DFT results

Compound & Symmetry & Case & Functional & Relaxation volume at a bulk-like site far from the fault plane [Å^3] \\
\hline
Al3Sc & Pm-3m & Al on Sc's site at the antiphase boundary on (111), with a shift of 1/2[1-10] & r2SCAN (VASP) & -1.2 \\